Simulation summary

freestanding anatase (I41/amd) TiO<sub>2</sub> (101) slab with 6 cation layers, 2×1, no adsorbates, 1 Ta_Ti + 1 N_O / 39 Å², dopants mid-film | r2SCAN+rVV10 (remark: not checked against measurements) | solution energy (taking up monoclinic TaON and giving off rutile TiO2): 0.520 eV per Ta | magnitude of the change on doping in the vacuum-level step: 0.00 eV